Computed values

We ran GGA-PBEsol on the (110) facet of MoSi₄W (Cmme) (slab thickness = 7.8 Å) and found that its WF is 4.9 eV.

We ran DFT-LDA on the (112̄0) facet of MoN₂Nb (P6̄m2) (slab thickness = 8.9 Å) and found that its WF is 4.5 eV.

When the (0001) facet of hexagonal MoSi₂ (slab thickness = 4.4 Å) is calculated with rev-vdW-DF2, the WF is 4.4 eV. In experiments on MoSi2 (I4/mmm), the work function is 4.73 eV.

We ran GGA-PBE on the (100) surface of PtNiGeSi (Pmn21) (5.3 Å film) and found that its WF is 4.6 eV.

We ran LAK on Fe-site Hf (HfFe) in a sheet of Cl₃Fe (site fraction 1/8) and found that its WF is 6.4 eV.

When the (101) facet of β-Sn (slab thickness = 5.7 Å) is calculated with GGA-PBE, the WF is 3.9 eV. Experimentally, Sn (I41/amd) has a work function of 4.38 eV (average of many determinations).

When the (001) facet of N₃TiZr₂ (I4/mmm) (slab thickness = 6.8 Å) is calculated with r²SCAN+rVV10, the WF is 2.1 eV.

When the (0001) facet of Pt₂Si₃ (P6₃/mmc) (slab thickness = 18.0 Å) is calculated with GGA-PBEsol, the WF is 4.3 eV.

We ran r²SCAN on the (101) facet of C16 NiZr₂ (slab thickness = 6.1 Å) and found that its WF is 3.6 eV.

When the (010) facet of HfPdSi (Pnma) (slab thickness = 7.7 Å) is calculated with revPBE, the WF is 4.2 eV.

When a sheet of Ti4S4TeSe3 (P3m1) (2 layers) is calculated with RPBE, the WF is 5.3 eV.

We ran DFT-LDA on an atomically thin sheet of Ge₂S₂SeTe (remark: doubtful) and found that its WF is 5.1 eV.